DD-RSH-CAM+SOC gives rhombohedral LiScPb2O6 (#146) (uniaxially strained by +1.6% along [11-20], zero transverse strain) a calculated band gap of 2.76 eV.
DFT (r2SCAN) predicts that monoclinic Cd5S3Te2 (#5) has a hole mass (harmonic mean over directions) of 0.306 m_e and a highest zone-centre vibration of the computed cell of 275.1 cm⁻¹.
DFT-PBEsol gives tetragonal V2Cu3Zn (#123) a resistivity times mean free path, ρλ (in the basal plane) of 5.474 10⁻¹⁶ Ω m², a resistivity times mean free path, ρλ (along c) of 13.91 10⁻¹⁶ Ω m², a Poisson's ratio (Hill average) of 0.349, a longitudinal speed of sound in a polycrystal of 5.483 km/s, a transverse speed of sound in a polycrystal of 2.639 km/s and an elastic Debye temperature of 384.2 K.
DFT (r2SCAN) predicts that tetragonal PtNi2Co3 (#123) (lattice fixed to that of PtNi2Al3) has a lowest optical phonon at the zone centre (negative if imaginary) of 86.28 cm⁻¹.